With GFN1-xTB (tight binding), we obtain for wurtzite SiC (starting prototype: wurtzite) an energy relative to the P63mc (form 1) phase of 26.67 meV/atom.